First-principles data

According to DFT (PBEsol), the band of the C-H stretch of CH bonded to two C and O (one mode per cell) at the reacting site after the step AlMe2(OiPr) → AlMe(OiPr)* + Me* on clean Ru(0001) (1.0 nm² supercell) (remark: not checked against measurements; the product may have lower forms) has an infrared intensity (per cell, field normal to the surface) of 3.1 km/mol. At the DD-PBE0 on HSE06 geometries level, a silver-on-hafnium substitution in ordered Hf0.5Zr0.5O2 (No. 7) (polar orthorhombic phase, Hf and Zr in alternate (001) planes, charge 0, spin 1/2, about C1 symmetry, nucleus: Zr with 7 O at 2.09 to 2.26 Å, 2.09 Å from the atom with the most spin) (remark: not checked against measurements) shows a quadrupole coupling eQVzz/h of ⁹¹Zr of -34.0 MHz. According to DFT (r2SCAN), Al on Mg's site next to B on Mg's site in MgO (Fm-3m) (charge +2, Cs symmetry, atom: the defect's Al, with 6 O as neighbours) has a single-atom (Einstein) wavenumber (stiffest axis, with all other atoms held) of 419 cm-1, a single-atom (Einstein) wavenumber (middle axis, with all other atoms held) of 412 cm-1 and a single-atom (Einstein) wavenumber (softest axis, with all other atoms held) of 382 cm-1. According to PBE0-D3(BJ)/SMD//B3LYP-D4, In-O bond cleavage of the In(OH)2(H2O)-OSn(OH)3 cluster for an oxide of In, Ga, Zn or Sn such as IGZO or ITO, by HCl in aqueous solution (3 more waters included explicitly, 1 mol dm⁻³ etchant with its components already associated, metal first takes up the new ligand) (remark: this method missed its lab check; includes the metal's uptake of water; the metal may hold too few waters; forms with a further bridge, which can be much lower, were left out) has a Gibbs energy of the product complex relative to the separated reactants (25 °C) of -109.6 kJ/mol. At the PBEsol ΔSCF on r2SCAN+rVV10 geometries level, a C atom (in a molecule with no bond to the surface; bonded to H, O and 2 C) of intact adsorbed iPrOH on (0001) surface of α-quartz (SiO2) with 9.7 geminal silanol groups per nm² (adsorbate coverage of 0.70 per nm²) (remark: not checked against measurements) shows a core-level C 1s binding-energy shift (relative to C bonded to H, O and 2 C in gaseous iPrOH) of -0.26 eV. At the B3LYP-D4/C-PCM level, the third transition state in the aqueous cleavage of the Si-H bond of Si-H at a corner of a ten-atom cage cut from silicon and capped with H, as on a (111) face (a cluster model of silicon) by water (helped by NH3) (3 further explicit waters, etchant at 1 mol/L, associative path; at this point: H transfer) shows a Si-H distance (bond to the leaving group) of 3.357 Å and a magnitude of the imaginary frequency of 1187 cm-1. According to r2SCAN+rVV10//rev-vdW-DF2, bond scission in Co(CO)3* to give Co(CO)2* and CO* on Si-terminated CoSi2(111) with a pre-existing Co adlayer of 2.7 atoms per nm² (1.12 nm² surface supercell) (remark: the same calculation in rev-vdW-DF2 missed its lab check on clean surfaces' barriers; may include the slab's own magnetism; the program warned about an electronic state) has a reverse activation barrier from the separately adsorbed products of 0.25 eV. According to r2SCAN with HSE06 band edges, a rhenium-on-boron substitution in Al7BN8 (No. 8) (alloy with ordered site occupancies, growth conditions best suited to forming the defect, μ_Re − μ_Re(elemental) = 0 eV, μ_B − μ_B(elemental) = -1.72 eV) (remark: the host itself is unstable; the chemical potentials are unsure; not checked against measurements) has a formation energy with Fermi level in mid gap of 1.82 eV. At the binary-encounter-Bethe (BEB) theory on G0W0 levels//ωB97X-D3(BJ) level, gaseous TiCp(NH2) (name: amido(cyclopentadienyl)titanium) (remark: not checked against measurements) shows a total electron-impact ionization cross section at 50 eV of 19.0 Å², a total electron-impact ionization cross section at 70 eV of 19.8 Å², a total electron-impact ionization cross section at 100 eV of 19.2 Å², a total electron-impact ionization cross section at 200 eV of 15.2 Å², a total electron-impact ionization cross section at 500 eV of 8.96 Å² and a total electron-impact ionization cross section at 1000 eV of 5.43 Å². According to r2SCAN molecular dynamics, the B knock-on in BN (h-BN structure, bonded to 3 N, 192-atom cell, 0 K, r2SCAN+rVV10 lattice parameters, PKA direction [1 -0.49 -0.51 -0.02] in four-index notation, 31° off-bond, 0.1 Å impact parameter on the B atom 2.5 Å ahead) (remark: not checked against measurements) has an energy stored in the relaxed damage (after a recoil of 67.5 eV) of 14.57 eV and an energy stored in the relaxed damage (after a recoil of 74 eV) of 10.13 eV. At the DD-PBE0 on HSE06 geometries level, the lanthanum–silicon complex (La_Hf–Si_Hf) in o-HfO2 (No. 29) (charge 0, spin 1/2, about C1 symmetry, nucleus: Si with 4 O at 1.66 to 1.70 Å, part of the defect, 3.01 Å from the atom with the most spin) (remark: a lower, rearranged state exists; the electron may be partly the host's own; the isotropic part lacks core polarization) shows an isotropic ²⁹Si hyperfine coupling a of 11.8 MHz and an axial ²⁹Si hyperfine coupling b (A∥ = a + 2b) of -0.42 MHz. According to B3LYP-D4/C-PCM, the second transition state in the aqueous cleavage of the Ge-O bond of Ge(OH)F2-OSiH3 (a cluster model of SiGe's oxide) by HCl (3 further explicit waters, etchant at 1 mol/L, its parts already together, associative path; at this point: Ge-O forms and H transfer) has a Ge-O distance (bond to the leaving group) of 1.793 Å, a magnitude of the imaginary frequency of 42 cm-1, a Ge-O distance (forming bond) of 3.400 Å and an angle between the forming bond and the bond to the leaving group of 70 degrees. According to r2SCAN on r2SCAN+rVV10 geometries, a Zn atom (in C2H5Zn; bonded to C, and to 2 O of the surface) of the adsorbed product of the step O-H* + ZnEt2 → O-ZnEt* + C2H6 on hydroxylated rutile SnO2(110), with 4.7 terminal OH and 4.7 bridging OH per nm² (coverage 0.78 per nm²) (remark: the product may have lower forms) has a Bader charge of Zn (ground state) of 1.02 e, a Bader charge of Zn (with the core hole, counting its charge) of 1.59 e and an adsorbate's gain of Bader electrons with the core hole (which overstates the charge transfer) of 0.24. At the DFT (r2SCAN) level, an O atom (bonded to 1 Ga and 2 Zn; 3.01 Å from the defect) (the higher in coupling of 2 such) at an O vacancy holding one H (charge -1; as H on metal; the missing O was bonded to 1 Ga and 2 Zn; nearest metals Ga at 1.8 Å, Zn at 1.9 Å, Zn at 2.5 Å, Ga at 2.9 Å and Zn at 3.4 Å) in amorphous In-Ga-Zn oxide (In:Ga:Zn = 1:3:6) (remark: such values missed their lab check; a learned potential made the glass; it may ionize in a larger cell; metals trap two of the electrons, and in HSE06 such forms are almost never as stable as charge +1) shows a quadrupole coupling C_Q of ¹⁷O of 4.85 MHz and a field-gradient asymmetry η of 0.23. According to harmonic transition-state theory on r2SCAN+rVV10//rev-vdW-DF2, SiH2Cl2* → SiH2Cl* + Cl* on F-precovered, Si-terminated NbSi2(10-12) (16.3 F/nm²) (1.53 nm² surface supercell) (remark: the same calculation in rev-vdW-DF2 missed its lab check on clean surfaces' barriers; the surface itself rearranges; the layer rearranges into a lower form than its reference; it may split as it lands; the layer has a lower arrangement that the search missed; the barrier may be far too high, as the path may not begin at the reactant's lowest pose; counts from the reactant's rearranged layer; the top may be too high, as its layer is in a higher form than the reactant's; may include a further rebuilding of the surface) has a log10 of the forward rate constant in s⁻¹ (200 °C) of -50.9, a log10 of the forward rate constant in s⁻¹ (300 °C) of -39.9 and a log10 of the forward rate constant in s⁻¹ (400 °C) of -32.1. According to DFT (PBEsol), Ce-doped polar orthorhombic Hf0.5Zr0.5O2 (Pca2₁) with Ce on 12.5% of cation sites (in-plane lattice fixed to the polar phase's (001) plane at -2% biaxial strain, most stable orientation of this phase, one Hf14Zr14Ce4O64 special quasirandom structure) (remark: not checked against measurements) has a shortest edge of the pseudocubic cell of 4.985 Å, a middle edge of the pseudocubic cell of 5.171 Å and a longest edge of the pseudocubic cell of 5.302 Å.